{"formula": "amorphous sp² network of BN", "case": "one Ne atom, bottleneck in one glass cell, ring composition 6 B + 6 N, center-to-nearest-atom distance 1.88 Å in the unperturbed host, shortest contact r(Ne···B) = 2.17 Å", "xc": "r²SCAN+rVV10", "remark": "not checked against measurements; the glass is a bond-switching model", "activation energy for permeation, from the gas phase to the top of the easiest path through the glass [eV]": 2.96, "zero-point contribution to the permeation barrier [eV]": 0.05}
{"formula": "non-crystalline HfO₂", "case": "one Kr atom, at the migration bottleneck of one glass model, inside a ring with 4 Hf and 4 O members, centred 1.99 Å from the nearest atom before gas insertion, tightest contact 2.47 Å from guest Kr to host O", "xc": "rev-vdW-DF2 on r²SCAN+rVV10 geometries", "remark": "not checked against measurements; a learned potential made the glass; bonds of the glass change; a lower path may be missing", "activation energy for permeation, from the gas phase to the top of the easiest path through the glass [eV]": 5.91, "diffusion activation energy E_D (maximum along the most favourable pathway through the glass, measured from the most stable site) [eV]": 3.68}
{"formula": "non-crystalline SiO₂", "case": "one Cl2 molecule, at the migration bottleneck of one glass model, inside a ring with 9 Si and 9 O members, centred 2.13 Å from the nearest atom before gas insertion, tightest contact 2.70 Å from guest Cl to host O", "xc": "rev-vdW-DF2 on r²SCAN+rVV10 geometries", "remark": "not checked against measurements; a learned potential made the glass", "activation energy for permeation, from the gas phase to the top of the easiest path through the glass [eV]": 1.56, "diffusion activation energy E_D (maximum along the most favourable pathway through the glass, measured from the most stable site) [eV]": 2.12}
{"formula": "OSG (SiCOH) with two methyl groups per three Si atoms (modeled as Si₂₇C₁₈O₄₅H₅₄)", "case": "one H2 molecule, at one supercell's bottleneck, with a closest H–H contact of 2.34 Å and its centre 1.9 Å from the nearest atom of the empty host", "xc": "r²SCAN+rVV10", "remark": "not checked against measurements; the glass is a bond-switching model", "activation energy for permeation, from the gas phase to the top of the easiest path through the glass [eV]": 0.03, "diffusion activation energy E_D (maximum along the most favourable pathway through the glass, measured from the most stable site) [eV]": 0.14, "zero-point contribution to the permeation barrier [eV]": 0.07}